Calculated properties

Compound & Space group & Functional & Debye characteristic temperature from elastic data [K] \\
\hline
KAlS$_{2}$ & R$\bar{3}$m, rhombohedral & SOGGA & 446.7 \\